CaNb2Al4 (I4/mmm) | DFT (r2SCAN) | lightness (L*) 76 | a* (CIELAB colour) 2 | color parameter b* 4 | CIELAB chroma 4
tetragonal TaIr₂Pd (P4/mmm, tetragonal) | DFT (r2SCAN) | lightness (L*) 82 | a* (CIELAB colour) -2 | color parameter b* -3 | CIELAB chroma 3
tetragonal La₂MgIr₃P₄ (P4̄m2, tetragonal) | DFT (r2SCAN) | lightness (L*) 67 | a* (CIELAB colour) 1 | color parameter b* 1 | CIELAB chroma 1
orthorhombic Bi₂HfF₁₁ (Ibam, orthorhombic) | DFT (r2SCAN) | lightness (L*) 22 | a* (CIELAB colour) 9 | color parameter b* -5 | CIELAB chroma 10
tetragonal ZrInSb (P4/nmm, tetragonal) | r²SCAN+rVV10 | lightness (L*) 82 | a* (CIELAB colour) 3 | color parameter b* 1 | CIELAB chroma 3
rhombohedral SrAu₂Ga (R3̄m, rhombohedral) | DFT (r2SCAN) | lightness (L*) 85 | a* (CIELAB colour) -6 | color parameter b* 24 | CIELAB chroma 24
orthorhombic ScTi₂NiIr₂Al₃ (Amm2, orthorhombic) | DFT (r2SCAN) | lightness (L*) 78 | a* (CIELAB colour) 2 | color parameter b* 2 | CIELAB chroma 3
orthorhombic Sc₂Zn₃Al₃ (Pmmm, orthorhombic) | DFT (r2SCAN) | lightness (L*) 80 | a* (CIELAB colour) -3 | color parameter b* 2 | CIELAB chroma 3
orthorhombic WAlGe (F222, orthorhombic) | DFT (r2SCAN) | lightness (L*) 76 | a* (CIELAB colour) 0.00 | color parameter b* 3 | CIELAB chroma 3
monoclinic SrAu₄Zn (C2/m, monoclinic) | DFT (r2SCAN) | lightness (L*) 87 | a* (CIELAB colour) -3 | color parameter b* 9 | CIELAB chroma 10
orthorhombic SrAu₂ZnGe (Imm2, orthorhombic) | DFT (r2SCAN) | lightness (L*) 84 | a* (CIELAB colour) -4 | color parameter b* 2 | CIELAB chroma 4
Cu2AgAu (P4/mmm) | DFT (r2SCAN) | lightness (L*) 86 | a* (CIELAB colour) 3 | color parameter b* 13 | CIELAB chroma 14
hR24-WB₃ (R3̄m, rhombohedral) | DFT (r2SCAN) | lightness (L*) 70 | a* (CIELAB colour) 2 | color parameter b* -3 | CIELAB chroma 4
tetragonal V₃Mn₂Al (P4mm, tetragonal) | DFT (r2SCAN) | lightness (L*) 77 | a* (CIELAB colour) 0.00 | color parameter b* -2 | CIELAB chroma 2
monoclinic Mg₈Rh₂Au (C2/m, monoclinic) | DFT (r2SCAN) | lightness (L*) 82 | a* (CIELAB colour) -1 | color parameter b* -1 | CIELAB chroma 2
Ta4NbW5 (P4/mmm) | DFT (r2SCAN) | lightness (L*) 76 | a* (CIELAB colour) 4 | color parameter b* 0.00 | CIELAB chroma 4